clean anatase TiO2(101) surface, ordered monolayer of the thiol C6H6S (R-SH → RS* + H*, R = phenyl, H* on a surface anion); rev-vdW-DF2 (remark: not checked against measurements; a small difference, which magnifies errors); reaction energy per added molecule (on going from 3.45 to 5.17 per nm², negative if favourable): 0.0 eV
a-SiO2 with a surface OH coverage of 4.1 per nm², tricarbonyl(2,3-dimethylbutadiene)ruthenium adsorbed on a full inhibitor layer of bis(dimethylamino)dimethylsilane (bound by SiMe2(NMe2)2 + H* → SiC4H12N* + C2H7N; 2.1 per nm²), simulation cell cross-section 1.45 nm²; transition-state theory on HSE06-D3(BJ)//r2SCAN+rVV10 (remark: not checked against measurements; one patch of a glass that a learned potential made; the slab has a lower form; with estimated vibrations); Arrhenius activation energy of molecular desorption (250 °C): 0.65 eV; log10 of the rate constant of molecular desorption in s⁻¹ (150 °C): 10.6; log10 of the rate constant of molecular desorption in s⁻¹ (250 °C): 12.1
Al/Ni-terminated NiAl(110) with one Ni atom 4.2 Å below the surface replaced by Br; r2SCAN+rVV10 on rescaled rev-vdW-DF2 geometries (remark: the same calculation in rev-vdW-DF2 missed its lab check on pure metals); substitution energy (Br taken from gaseous HBr minus ½ H2, Ni returned to ferromagnetic solid Ni): 5.47 eV
exit-channel complex of the gas-phase AlF3 + H → AlF2 + HF abstraction, total electron spin 1/2; PW6B95-D3(BJ)//ωB97X-D3(BJ) (remark: not checked against measurements); enthalpy at 298 K relative to the separated reactants: 35.9 kJ/mol
Σ83 (119)[1-10] symmetric tilt grain boundary in fluorite NiSi2; PBEsol (remark: not checked against measurements); work of separation: 2.67 J/m²
hydroxylated m-HfO2(001) (7.6 bridging OH nm⁻²) after exchange of 1.9 OH nm⁻² for Cl, 1.05 nm^2 surface supercell; HSE06//r2SCAN+rVV10; highest occupied level of the slab (relative to vacuum): -7.72 eV; lowest unoccupied level of the slab (relative to vacuum): -2.10 eV
H/Ni(111) with 1.6 H atoms nm⁻² adsorbed on the originally clean surface, reaction H(g) → H(surface), 0.62 nm^2 surface supercell; r2SCAN+rVV10 (remark: this method missed its lab check); mean reaction energy (from zero up to this coverage): -2.87 eV
one Pt atom on free-standing monolayer 1H-WSe2 with a vacancy of one W and all its six Se neighbours; r2SCAN+rVV10 (remark: not checked against measurements; the empty opening is metastable; the atom falls into the opening, which then holds it; leaving the opening costs more); barrier to pass through the sheet from where it lands: 0.00 eV
otherwise H-covered Si0.5Ge0.5(001)-2×1, band of the Si-Si stretch of SiH3 bonded to Si (mixed with the motion of the slab's own bonds; 2 modes per cell) at the reacting site after the step Si2H6(g) → SiH3* + SiH3* (at the two atoms of one dimer (bare Si and bare Si)), 2.5 nm² cell; rev-vdW-DF2 (remark: the product may have lower forms); mean length of the stretching bonds: 2.345 Å
Na adatom on free-standing 1H-phase MoS2 monolayer with three missing S columns about a single ring, at the first-order saddle point of the penetration path; r2SCAN+rVV10; distance from the sheet's mid-plane: 0.00 Å; Bader charge of Na: 0.75 e; Hirshfeld moment of Na: 0.00 μB; net spin moment: 1 μB; shortest Na-Mo distance: 2.38 Å; deformation energy of the sheet: 1.96 eV
hydroxylated monoclinic ZrO2(-111) with 4.5 bridging OH nm⁻², reaction [C4H9S]* + Ru(EtCp)2 → EtCp* + [C4H9S]Ru(EtCp)* (Ru(EtCp)2 = bis(ethylcyclopentadienyl)ruthenium) at a full inhibitor layer of butanethiol (bound by BuSH + OH* → C4H9S* + H2O; 3.0 per nm²), less one molecule per cell,, simulation cell cross-section 1.33 nm²; rev-vdW-DF2//r2SCAN+rVV10 (remark: not checked against measurements; from a constrained structure, not a true saddle); transition-state energy (relative to the separated reactants): 1.19 eV; activation barrier (from the adsorbed state): 2.16 eV
AlH2(acac)* on Mo(110), acac: acetylacetonate; detailed balance with unit sticking on r2SCAN+rVV10//rev-vdW-DF2 (remark: the same calculation in rev-vdW-DF2 missed its lab check on binding energies; some starts fell apart, so it may be short-lived); log10 of the desorption rate constant in s⁻¹ (200 °C): -22.4; log10 of the desorption rate constant in s⁻¹ (300 °C): -15.1; log10 of the desorption rate constant in s⁻¹ (400 °C): -10.0